Computed values

Task: estimate the B2GP-PLYP-D3(BJ)//ωB97X-D3(BJ) result for gaseous Mo(CO) (name: carbonylmolybdenum) (remark: this method's mean absolute error is over its lab check's limit).
Answer: adiabatic ionization potential 6.22 eV

Task: estimate the ωB97M-V//ωB97X-D3(BJ) result for gaseous HfCl2(NiPr2) (name: dichloro(diisopropylamido)hafnium) (remark: not checked against measurements).
Answer: IE_ad (rearranged cation structure) 6.08 eV

Q: What does ωB97M-V//ωB97X-D3(BJ) give for gaseous Ru(CO)(NH3) (name: ammine(carbonyl)ruthenium) (remark: not checked against measurements; a ground state's spin is unsure)?
A: The adiabatic ionization potential is 6.48 eV.

Q: What does r2SCAN-D4//ωB97X-D3(BJ) give for gaseous ZnEt(NMe2) (name: (dimethylamido)(ethyl)zinc) (remark: not checked against measurements; a structure keeps a stray imaginary mode)?
A: The adiabatic ionization potential is 7.08 eV.

Task: estimate the CCSD(T)//ωB97X-D3(BJ) result for gaseous NiCl2(OH2) (name: aquadichloronickel) (remark: not checked against measurements).
Answer: adiabatic ionization potential 10.26 eV, VEA 2.17 eV, EA_ad (anion is a loosely bound fragment complex) 2.64 eV and VDE (anion optimizes to a loose complex of fragments) 3.62 eV

Task: estimate the r2SCAN-D4//ωB97X-D3(BJ) result for gaseous MoMeF4 (name: tetrafluoro(methyl)molybdenum) (remark: not checked against measurements; a ground state's spin is unsure).
Answer: adiabatic ionization potential 8.97 eV

Task: estimate the PBE0-D3(BJ)//ωB97X-D3(BJ) result for gaseous GaEt (name: ethylgallium) (remark: not checked against measurements).
Answer: adiabatic ionization potential 7.26 eV

Task: estimate the PBE0-D3(BJ)//ωB97X-D3(BJ) result for gaseous GaMe2Br (name: bromodimethylgallium) (remark: not checked against measurements).
Answer: adiabatic ionization potential 9.16 eV, electron affinity E(optimized neutral) − E(optimized anion) 0.53 eV and vertical photodetachment energy of the anion 1.55 eV

Task: estimate the PBE0-D3(BJ)//ωB97X-D3(BJ) result for gaseous MoCl4(NEt2) (name: tetrachloro(diethylamido)molybdenum) (remark: not checked against measurements; the ion is at best metastable).
Answer: adiabatic ionization potential 8.13 eV

Task: estimate the CCSD(T)//ωB97X-D3(BJ) result for gaseous HF (name: hydrogen fluoride) (remark: not checked against measurements).
Answer: adiabatic ionization potential 15.97 eV

Q: What does CCSD(T)//ωB97X-D3(BJ) give for gaseous VS2 (name: vanadium disulfide) (remark: not checked against measurements; a large triples correction; spin-contaminated)?
A: The IE_ad (rearranged cation structure) is 8.16 eV.

Task: estimate the r2SCAN-D4//ωB97X-D3(BJ) result for gaseous SiS2 (name: silicon disulfide).
Answer: adiabatic ionization potential 10.08 eV

Q: What does PBE0-D3(BJ)//ωB97X-D3(BJ) give for gaseous Ru(EtCp)2 (name: bis(ethylcyclopentadienyl)ruthenium) (remark: not checked against measurements)?
A: The adiabatic ionization potential is 6.82 eV.

Q: What does ωB97M-V//ωB97X-D3(BJ) give for gaseous CH3NCHCH3 (remark: not checked against measurements)?
A: The adiabatic ionization potential is 8.68 eV.

Q: What does ωB97M-V//ωB97X-D3(BJ) give for gaseous Co(N2) (name: (dinitrogen)cobalt) (remark: not checked against measurements; a ground state's spin is unsure; spin-contaminated)?
A: The adiabatic ionization potential is 6.50 eV.

Task: estimate the B2GP-PLYP-D3(BJ)//ωB97X-D3(BJ) result for gaseous Zr(NH2)2 (name: diamidozirconium) (remark: not checked against measurements; a ground state's spin is unsure).
Answer: adiabatic ionization potential 5.92 eV